Computed values

compound & space group & system & functional & electron affinity [eV] \\
\hline
Cd3Hg2Se2Te3 & Cm & (010) surface, 9.0 Å film & SCAN+rVV10 & 4.33 \\
cubic KSbF6(001) & Fm-3m, no. 225 & slab thickness = 4.5 Å & r²SCAN & 3.57 \\
monoclinic Cu2Y2O5(010) & C2/m, no. 12 & slab thickness = 3.9 Å & GGA-PBEsol & 4.61 \\
monoclinic InSe2 & C2/m, no. 12 & freestanding sheet, N = 3 layers & rVV10 & 5.60 \\
monoclinic Ga2In3P2As3(010) & Cm, no. 8 & slab thickness = 6.2 Å & HISS & 4.49 \\
trigonal MgCa2O3(11-20) & P-3m1, no. 164 & slab thickness = 6.5 Å & r²SCAN & 1.21 \\
hexagonal BiK3(0001) & P63/mmc, no. 194 & slab thickness = 10.9 Å & LDA & 1.49 \\
SrZnF4 & I41/a & (001) surface, 8.7 Å film & r²SCAN & 2.59 \\
orthorhombic WSTe & Pmma, no. 51 & freestanding sheet, 1-layer & HSE06+D3 & 3.48 \\
monoclinic Bi2Ge2O7(110) & C2/m, no. 12 & slab thickness = 5.7 Å & EV93 & 2.98 \\
Pb3SeTe2 & C2/c & (010) surface, 20.2 Å film & r²SCAN & 3.98 \\
HfS2 & - & zirconium dopant on a hafnium site (Zr(Hf)) in a sheet, 1-in-16 replacement & GGA-PBEsol & 5.21 \\